{"formula": "beta-silver mercuric iodide", "case": "V_Ag[0] (site 1 of 2), 35-atom cell", "xc": "r2SCAN", "mean outward relaxation of the nearest neighbours around the defect [Å]": -0.127, "maximum change in position of a host atom [Å]": 0.143}
{"formula": "In3Al5N6P2", "sg": "P3m1", "case": "neutral Al-on-In antisite (site 2 of 3), 64-atom cell", "xc": "r2SCAN", "mean outward relaxation of the nearest neighbours around the defect [Å]": -0.211, "maximum change in position of a host atom [Å]": 0.245}
{"formula": "Cu2Ga2HfNi2Ti", "sg": "P-4m2", "case": "V_Hf[0], 32-atom cell", "xc": "r2SCAN", "mean outward relaxation of the nearest neighbours around the defect [Å]": -0.261, "maximum change in position of a host atom [Å]": 1.034}
{"formula": "CdMgO6Sn4", "sg": "Cm", "case": "V_O[0] (next to 1 Cd, 1 Mg and 2 Sn), 36-atom cell", "xc": "r2SCAN+D3(BJ)", "mean outward relaxation of the nearest neighbours around the defect [Å]": -0.015, "maximum change in position of a host atom [Å]": 0.446}
{"formula": "AgNi2IO6", "sg": "R3", "case": "neutral Ni-on-Ag antisite, 40-atom cell", "xc": "PBEsol", "mean outward relaxation of the nearest neighbours around the defect [Å]": -0.179, "maximum change in position of a host atom [Å]": 0.188}
{"formula": "Ca3MnNiO6", "sg": "R-3c", "case": "neutral Ni-on-Mn antisite, 44-atom cell", "xc": "r2SCAN", "remark": "not the ground state", "mean outward relaxation of the nearest neighbours around the defect [Å]": -0.021, "maximum change in position of a host atom [Å]": 0.025}
{"formula": "ClCs5F4", "sg": "C2/m", "case": "V_F[0] (site 1 of 2), 30-atom cell", "xc": "PBEsol", "mean outward relaxation of the nearest neighbours around the defect [Å]": 0.157, "maximum change in position of a host atom [Å]": 0.199}
{"formula": "AlPt4Si3Sr2", "sg": "P-4m2", "case": "V_Pt[0] (site 3 of 3), 30-atom cell", "xc": "r2SCAN", "mean outward relaxation of the nearest neighbours around the defect [Å]": 0.038, "maximum change in position of a host atom [Å]": 0.511}
{"formula": "BiGaGe3Te6", "sg": "Cm", "case": "V_Te[0] (site 5 of 6), 33-atom cell", "xc": "rVV10", "mean outward relaxation of the nearest neighbours around the defect [Å]": 0.415, "maximum change in position of a host atom [Å]": 0.429}
{"formula": "NbW3S7Se", "sg": "P3m1", "case": "neutral W vacancy (site 1 of 3), 36-atom cell", "xc": "r2SCAN+D3(BJ)", "mean outward relaxation of the nearest neighbours around the defect [Å]": 0.009, "maximum change in position of a host atom [Å]": 0.127}
{"formula": "GeNb2Ni2Si", "sg": "P4mm", "case": "Si_Ge[0], 24-atom cell", "xc": "r2SCAN", "mean outward relaxation of the nearest neighbours around the defect [Å]": -0.033, "maximum change in position of a host atom [Å]": 0.047}
{"formula": "BiGe2Y2", "sg": "P4/mbm", "case": "Y_Bi[0], 30-atom cell", "xc": "r2SCAN", "mean outward relaxation of the nearest neighbours around the defect [Å]": -0.213, "maximum change in position of a host atom [Å]": 0.441}
{"formula": "MgCd5ZnTe7", "sg": "R3m", "case": "neutral Te vacancy (site 7 of 7), 42-atom cell", "xc": "HSE06", "mean outward relaxation of the nearest neighbours around the defect [Å]": -0.402, "maximum change in position of a host atom [Å]": 0.819}
{"formula": "InGa3As4", "sg": "Pmm2", "case": "neutral As-on-Ga antisite (site 1 of 2), 32-atom cell", "xc": "r2SCAN", "mean outward relaxation of the nearest neighbours around the defect [Å]": 0.135, "maximum change in position of a host atom [Å]": 0.161}
{"formula": "Ni2PtZn3Zr3", "sg": "P31m", "case": "V_Ni[0], 27-atom cell", "xc": "r2SCAN", "mean outward relaxation of the nearest neighbours around the defect [Å]": 0.019, "maximum change in position of a host atom [Å]": 0.091}
{"formula": "Mo5Pt4", "sg": "I4/mmm", "case": "V_Mo[0] (next to 6 Mo and 6 Pt), 27-atom cell", "xc": "r2SCAN", "mean outward relaxation of the nearest neighbours around the defect [Å]": -0.002, "maximum change in position of a host atom [Å]": 0.178}